{"compound": "Sr3WO6 (tristrontium tungstate)", "space_group": "Fm-3m", "system": "on the lattice of Ba3WO6", "method": "DFT (PBEsol)", "remark": "doubtful", "directionally averaged hole effective mass (harmonic mean) [m0]": 1.965}